We ran a mean-field microkinetic model on RPBE//rev-vdW-DF2 (worse than guessing on published processes) on thermal Ir ALD (Ir(C2H4)2(acac) + NH3) on Ir(211) (doses: 10 Pa for 2 s then 100 Pa for 10 s, with 5 s purges, acac: acetylacetonate) (remark: this model missed its lab check; every site acts as a step edge in the model; the model has no sink for the precursor's carbon, so any that stays limits growth; no growth of Ir, with solid C favoured; that may be false, as this functional puts deposition too far uphill) and found that its net Ir gain per ALD cycle at a substrate temperature of 100 °C is 0.015 atoms/nm².